First-principles data

r2SCAN predicts that LaO$_8$Ta$_2$Y in #3 (biaxially strained by +2.4% in the (001) plane, cell otherwise fixed) has a mean NN distance of 2.004 Å, a d$_{min}$(Ta–first shell) of 1.879 Å and a largest Ta–ligand distance in the first coordination shell of 2.225 Å. r2SCAN predicts that HfTiPd2W2 in Imm2 (+2.25% uniaxial strain along [010], other dimensions held) has a mean NN distance of 2.702 Å, a d$_{min}$(Hf–first shell) of 3.032 Å and a largest Hf–ligand distance in the first coordination shell of 3.294 Å. PBEsol predicts that Al$_2$Ga$_3$Ru in #166 (using the Mg$_2$RuGa$_3$ cell parameters) has a mean NN distance of 2.678 Å and a ⟨d⟩ from the Al site to its 16 NNs of 3.066 Å. r2SCAN gives Cd$_2$LaMg in #166 (using the MgLaAg$_2$ cell parameters) a mean NN distance of 2.990 Å and a ⟨d⟩ from the Cd site to its 10 NNs of 3.146 Å. HSE06 predicts that BeHgMgS$_3$ in #44 (biaxially strained by -4.5% in the (001) plane, cell otherwise fixed) has a mean NN distance of 2.247 Å, a d$_{min}$(Hg–first shell) of 2.472 Å and a largest Hg–ligand distance in the first coordination shell of 2.478 Å. PBEsol gives BaGe$_4$Ir$_4$Sr in #65 (using the SrCaIr$_4$Ge$_4$ cell parameters) a mean NN distance of 2.597 Å and a ⟨d⟩ from the Ba site to its 16 NNs of 3.292 Å. r2SCAN gives Ga$_4$N$_5$Sc in #119 (using the ScAl$_4$N$_5$ cell parameters) a mean NN distance of 1.925 Å and a ⟨d⟩ from the Ga site to its 4 NNs of 1.914 Å. r2SCAN predicts that GaMgTaZn in #119 (using the TaZnGaAl cell parameters) has a mean NN distance of 2.660 Å and a ⟨d⟩ from the Mg site to its 12 NNs of 2.803 Å. r2SCAN predicts that RbAgTe in P-6m2 (on the lattice of CsAgTe) has a mean NN distance of 3.179 Å and a ⟨d⟩ from the Rb site to its 12 NNs of 3.959 Å. r2SCAN gives SSeSn$_2$ in #141 (using the Pb$_2$SSe cell parameters) a mean NN distance of 2.976 Å and a ⟨d⟩ from the Sn site to its 6 NNs of 3.041 Å. r2SCAN predicts that Pd$_3$Pt$_2$ in #139 (biaxially strained by +1.5% in the (110) plane, cell otherwise fixed) has a mean NN distance of 2.789 Å, a d$_{min}$(Pd–first shell) of 2.788 Å and a largest Pd–ligand distance in the first coordination shell of 2.814 Å. r2SCAN gives AgBaO$_2$ in #65 (using the SrAgO$_2$ cell parameters) a mean NN distance of 2.175 Å and a ⟨d⟩ from the Ba site to its 6 NNs of 2.536 Å. r2SCAN predicts that AsBaK in #216 (using the KBaP cell parameters) has a mean NN distance of 3.307 Å and a ⟨d⟩ from the As site to its 8 NNs of 3.307 Å. r2SCAN+D3(BJ) gives GaS in R-3m (+1.12% shear strain between [1-100] and [0001]) a mean NN distance of 2.328 Å, a d$_{min}$(S–first shell) of 2.328 Å and a largest S–ligand distance in the first coordination shell of 2.329 Å. r2SCAN predicts that Sn4SSe3 in R-3m (-3.6% uniaxial strain along [1-100], other dimensions held) has a mean NN distance of 2.899 Å, a d$_{min}$(Sn–first shell) of 2.841 Å and a largest Sn–ligand distance in the first coordination shell of 2.987 Å. HSE06 gives Al$_3$As$_5$BGa in #160 (biaxially strained by +1.5% in the (0001) plane, cell otherwise fixed) a mean NN distance of 2.362 Å, a d$_{min}$(As–first shell) of 2.078 Å and a largest As–ligand distance in the first coordination shell of 2.481 Å. r2SCAN+D3(BJ) gives K2ThBr6 in P-31m (+2% uniaxial strain along [11-20], other dimensions held) a mean NN distance of 2.950 Å, a d$_{min}$(K–first shell) of 3.282 Å and a largest K–ligand distance in the first coordination shell of 3.310 Å. r2SCAN predicts that I$_6$In$_2$RbSc in #146 (using the RbYIn$_2$I$_6$ cell parameters) has a mean NN distance of 3.097 Å and a ⟨d⟩ from the Sc site to its 6 NNs of 2.924 Å. HSE06 predicts that AsGa (shear strain of +6.75% between the [001] and [110] directions) has a mean NN distance of 2.427 Å, a d$_{min}$(As–first shell) of 2.427 Å and a largest As–ligand distance in the first coordination shell of 2.501 Å. r2SCAN gives Ni$_2$SnTa$_2$ in #65 (using the Zr$_2$Ni$_2$Sn cell parameters) a mean NN distance of 2.530 Å and a ⟨d⟩ from the Ta site to its 6 NNs of 2.652 Å. r2SCAN+rVV10 gives TaWSe3Te in P3m1 (+3% biaxial strain in the (0001) plane, other dimensions held) a mean NN distance of 2.621 Å, a d$_{min}$(Se–first shell) of 2.587 Å and a largest Se–ligand distance in the first coordination shell of 2.588 Å. r2SCAN predicts that InGa5BAs7 in R3m (+3% uniaxial strain along [0001], other dimensions held) has a mean NN distance of 2.410 Å, a d$_{min}$(Ga–first shell) of 2.456 Å and a largest Ga–ligand distance in the first coordination shell of 2.502 Å. PBEsol gives AlRu$_2$ in #164 (using the Cu$_2$Al cell parameters) a mean NN distance of 2.508 Å and a ⟨d⟩ from the Ru site to its 14 NNs of 2.683 Å. r2SCAN predicts that AlCu$_2$Hf in #225 (using the TiCu$_2$Al cell parameters) has a mean NN distance of 2.590 Å and a ⟨d⟩ from the Hf site to its 8 NNs of 2.590 Å.